{"formula": "H abstraction from adsorbed BH2OC(CH3)(CHC(CH3)(O)), giving BHOC(CH3)(CHC(CH3)(O))* + H*, on Ir(111)", "xc": "optB88-vdW//rev-vdW-DF2", "remark": "the same calculation in rev-vdW-DF2 missed its lab check; a lower, chelated state may have been missed; the barrier may be far too high, as the path may not begin at the reactant's lowest pose; an earlier saddle may be higher", "E_TS − E_IS, with the adsorbed reactant as initial state [eV]": 0.29}
{"formula": "H-terminated diamond(111), one H per top-layer C atom", "case": "etch step (*C)3CH + NF2(g) → (*C)3C• + NHF2(g) (NF2• taking H), simulation box with 0.88 nm² in-plane area", "xc": "HSE06-D3(BJ)//r²SCAN+rVV10", "remark": "not checked against measurements; a state is metallic, and so sensitive to the k-mesh; its electronic state is in doubt", "E_ads of the reactant (negative if bound) [eV]": -0.10}